Calculated properties

PBEsol gives a 5-atom Rh cluster on α-cristobalite SiO2(101) with 2.4 OSiMe3 and 2.4 OH per nm² (lowest form found, unreacted with the surface) (remark: the same calculation in r2SCAN+rVV10 missed its lab check; may include a change of the surface itself; an atom lies within the surface; rests on an intact structure that is metastable against reacting with the surface) an energy per metal atom referenced to the bulk phase of the metal of 2.77 eV, an E_bind per atom, free-atom reference (positive = stable) of 3.90 eV and a fragmentation energy into adsorbed clusters of 3 and 2 atoms of 3.28 eV.

rev-vdW-DF2 gives Cu_4 on Si(100)-(2×1) fully terminated by H at one H per dimer atom (lowest form found, unreacted with the surface) (remark: the same calculation in r2SCAN+rVV10 missed its lab check; an atom lies within the surface; rests on an intact structure that is metastable against reacting with the surface; a cluster changed between flat and heaped in this method; the flat form isn't level) an energy per metal atom referenced to the bulk phase of the metal of 1.22 eV, an E_bind per atom, free-atom reference (positive = stable) of 2.38 eV and a fragmentation energy into adsorbed clusters of 2 and 2 atoms of 0.75 eV.

rev-vdW-DF2 predicts that a 4-atom W cluster on monolayer MoTe2 (lowest form found, unreacted with the surface) (remark: the same calculation in r2SCAN+rVV10 missed its lab check; rests on an intact structure that is metastable against reacting with the surface) has an energy per metal atom referenced to the bulk phase of the metal of 3.70 eV, an E_bind per atom, free-atom reference (positive = stable) of 5.04 eV and a fragmentation energy into adsorbed clusters of 2 and 2 atoms of 5.74 eV.

RPBE predicts that Ru_3 cluster on the clean Ti-terminated TiN(111) surface (lowest form found, unreacted with the surface) (remark: the same calculation in r2SCAN+rVV10 missed its lab check; the slab's magnetism may be an artefact) has an energy per metal atom referenced to the bulk phase of the metal of 0.01 eV and an E_bind per atom, free-atom reference (positive = stable) of 5.96 eV.

rev-vdW-DF2 predicts that Co_2 adsorbed on Si0.5Ge0.5(100)-(2×1) with two H atoms per surface dimer, one at each end (lowest form found, including any reaction with the surface) (remark: the same calculation in r2SCAN+rVV10 missed its lab check; it reacts with the surface, and a lower structure may well be missing) has an energy per metal atom referenced to the bulk phase of the metal of 1.26 eV and an E_bind per atom, free-atom reference (positive = stable) of 3.91 eV.

r2SCAN+rVV10 gives a 2-atom Pd cluster on Ru(0001), with a quarter layer of O in hcp hollows (2×2) (lowest form found, unreacted with the surface) (remark: this method missed its lab check; the slab's magnetism may be an artefact; this method wrongly makes the bulk metal magnetic) an energy per metal atom referenced to the bulk phase of the metal of 0.71 eV.

r2SCAN+rVV10 gives Pd3 cluster adsorbed on monolayer MoS2 (lowest form found, unreacted with the surface) (remark: this method missed its lab check; this method wrongly makes the bulk metal magnetic) an energy per metal atom referenced to the bulk phase of the metal of 1.62 eV.

PBEsol gives Ag_6 supported on non-terminated Ge(100) with a p(2×2) buckled-dimer structure (lowest form found, unreacted with the surface) (remark: the same calculation in r2SCAN+rVV10 missed its lab check) an energy per metal atom referenced to the bulk phase of the metal of 0.41 eV, an E_bind per atom, free-atom reference (positive = stable) of 2.68 eV, a fragmentation energy into adsorbed clusters of 4 and 2 atoms of 0.59 eV and a fragmentation energy into adsorbed clusters of 3 and 3 atoms of 1.01 eV.

PBEsol gives Ru_5 on clean β-Mo2N(001) (lowest form found, unreacted with the surface) (remark: the same calculation in r2SCAN+rVV10 missed its lab check) an energy per metal atom referenced to the bulk phase of the metal of 1.29 eV and an E_bind per atom, free-atom reference (positive = stable) of 6.48 eV.

PBEsol gives Re6 cluster adsorbed on monolayer WSe2 (lowest form found, unreacted with the surface) (remark: the same calculation in r2SCAN+rVV10 missed its lab check) an energy per metal atom referenced to the bulk phase of the metal of 3.36 eV and an E_bind per atom, free-atom reference (positive = stable) of 5.42 eV.

RPBE gives a 5-atom Pd cluster on Cu(111) (lowest form found, unreacted with the surface) (remark: the same calculation in r2SCAN+rVV10 missed its lab check; this method wrongly makes the bulk metal magnetic) an energy per metal atom referenced to the bulk phase of the metal of 0.27 eV.

rev-vdW-DF2 predicts that a 2-atom Rh cluster on β-Si3N4(10-10) with 4.5 NH2 and 4.5 NH per nm² (lowest form found, unreacted with the surface) (remark: the same calculation in r2SCAN+rVV10 missed its lab check; may include a change of the surface itself; an atom lies within the surface) has an energy per metal atom referenced to the bulk phase of the metal of 3.21 eV and an E_bind per atom, free-atom reference (positive = stable) of 2.90 eV.